When rhombohedral InCuSSe (11-20) (R3m, No. 160) (8.0 Å slab) is calculated with PET-MAD-S 1.6 (machine-learned potential), the surface formation energy is 0.40 J m-2. When the (111) surface of frankdicksonite (BaF₂) (3.6 Å slab) is calculated with WC, the surface formation energy is 0.41 J m-2. As measured, it has a surface energy of 0.28 J/m² ((111) face, cleavage). When the (0001) surface of corundum-type Ti2O3 (R-3c) (7.0 Å film) is calculated with CHGNet 0.3.0 (machine-learned potential), the surface formation energy is 0.76 J m-2. When rhombohedral calcium gallium antimonide CaGa₂Sb₂ (11-20) (R-3m, No. 166) (8.7 Å slab) is calculated with rSCAN (remark: doubtful: it includes the strain energy of another functional's geometry), the surface formation energy is 0.64 J m-2. When monoclinic ordered CoGe₀.₅Si₀.₅ (001) (P2₁, No. 4) (13.4 Å slab) is calculated with PBEsol (remark: doubtful: it includes the strain energy of another functional's geometry), the surface formation energy is 2.20 J m-2. When zinc-blende GaAs (110) (14.2 Å slab) is calculated with PET-MAD-S 1.6 (machine-learned potential), the surface formation energy is 0.67 J m-2. In the lab, it shows a surface energy of 0.86 J/m² (zinc-blende, (110) face). When B2 AlCo (110) (12.0 Å slab) is calculated with r2SCAN (remark: doubtful: it includes the strain energy of another functional's geometry), the surface formation energy is 2.45 J m-2. When the (010) surface of HfZrO4 (Cmmm) (6.9 Å film) is calculated with PBE, the surface formation energy is 0.70 J m-2. When orthorhombic titanium nickel silicide TiNiSi₂ (100) (Pmn2₁, No. 31) (5.7 Å slab) is calculated with PET-MAD-S 1.6 (machine-learned potential), the surface formation energy is 1.61 J m-2. When the (11-20) surface of Be2Co4GaGe (R-3m) (5.8 Å film) is calculated with PBEsol, the surface formation energy is 2.38 J m-2. We ran PET-OMat-S (machine-learned potential) on the (100) surface of CoCuAl2 (Pmn21) (6.2 Å film) and found that its surface formation energy is 1.40 J m-2. When orthorhombic La-Ni-Ga-Al compound La₂Ni₂Ga₃Al (100) (Cmmm, No. 65) (4.2 Å slab) is calculated with r2SCAN (remark: doubtful: it includes the strain energy of another functional's geometry), the surface formation energy is 1.31 J m-2.